[mBEEF] ordered RbLiTe₀.₅Se₀.₅ (Imma), under uniaxial strain of +2% in the [001] direction: energy relative to the unstrained cell = 0.762 meV/atom, uniaxial stress, positive in tension = 0.405 GPa
[HSE06+BSE] AlBN2 (P3m1), at 2.5 GPa: refractive index at 589 nm with excitons = 2.318
[PET-OMat-S (machine-learned potential)] ordered Ni₂Ge₀.₅Si₀.₅ (P4mm): volume = 12.0 Å³ per atom
[SevenNet-l3i5 (machine-learned potential)] CsKAg2O4 (C2), -2% biaxial strain in the (001) plane: volume = 22.9 Å³ per atom